Q: What does rev-vdW-DF2 give for the band of the Si-O stretch of O bonded to Hf and Si (mixed with the Hf-O stretch of O bonded to Hf and Si; one mode per cell) at the reacting site after the step Hf-O-H* + TiCl4 → Hf-O-TiCl3* + HCl (earlier: HfCl4 binds at O-H and loses Cl as HCl, then H2O replaces the grafted group's Cl with OH, releasing HCl (three times)) on α-cristobalite SiO2(101) with 4.9 single silanols per nm² (1.6 nm² cell) (remark: not checked against measurements; the product may have lower forms)?
A: The infrared intensity (per cell, field normal to the surface) is 300 km/mol.